{"compound": "Au₂La₈Ru", "space_group": "#12", "method": "DFT (r2SCAN)", "ΔE_f [eV/atom]": -0.40}
{"compound": "CoP3O9", "space_group": "P-1", "method": "r2SCAN+U", "ΔE_f [eV/atom]": -2.11}
{"compound": "B₆Zr₅", "space_group": "#65", "method": "DFT (r2SCAN)", "ΔE_f [eV/atom]": -0.82}
{"compound": "AsCaPt", "space_group": "#187", "method": "DFT (r2SCAN)", "ΔE_f [eV/atom]": -1.13}